Computed values

* clean (10-10) surface of wurtzite ZnO, surface O atom (bonded to 3 Zn, and to Hf of the adsorbate; 1.1 Å below the adsorbate-free surface's top heavy atom; one of 2 alike) beside the adsorbed product of the step Hf(NMe2)3* → Hf(NMe2)2* + NMe2* (earlier: Hf(NMe2)4 dissociates at its bond to NMe2), surface coverage 0.75 nm⁻²: r2SCAN+rVV10 (remark: the product may have lower forms) shortest bond length O-Zn 1.96 Å, longest bond length O-Zn 2.10 Å, bond length O-Hf (to the adsorbate) 2.03 Å